Task: estimate the LAK on r2SCAN geometries result for an O atom (neighbours Ga at 1.78 Å (which has 4 O), Zn at 1.93 Å (5 O), In at 2.16 Å (5 O); 2.53 Å from the defect) at interstitial H (charge -1; as H on metal; nearest metals Zn at 1.7 Å, In at 1.8 Å, Ga at 3.0 Å, Zn at 3.0 Å and Ga at 3.5 Å) in amorphous InGaZnO4 (cooled at 270 K/ps) (remark: such values missed their lab check; a learned potential made the glass; usually not the lowest form at this charge).
Answer: ¹⁷O QCC (C_Q) 5.10 MHz and EFG tensor asymmetry 0.58